Calculated properties

PET-MAD-S 1.6 (machine-learned potential) gives tetragonal HfTi2Zn (space group P4/mmm, no. 123) (remark: doubtful: it relaxed to a cell whose proportions differ from the given one's by over 8%) a formation energy per atom of -0.1 eV per atom. N12 gives rhombohedral Y2Ir3Zn (space group R-3m, no. 166) a formation energy per atom of -0.7 eV per atom. r²SCAN gives orthorhombic La6Tl3In (space group Pmm2, no. 25) a formation energy per atom of -0.5 eV per atom. mBEEF gives orthorhombic Ti6HfNb2In3 (space group Cmmm, no. 65) a formation energy per atom of -0.2 eV per atom.